Calculated properties

HISS predicts that Ga on the Pd site (site 2 of 2) in Ba₂CaPd₃O₆ (Fmmm) (1 out of 6) has a computed maximum bandgap in the neighbourhood of the Fermi energy of 2.554 eV, a computed energy gap between occupied and unoccupied states of 2.554 eV, a total spin magnetic moment of the cell of 1 μB and a maximum site-projected spin moment of 0.749 μB.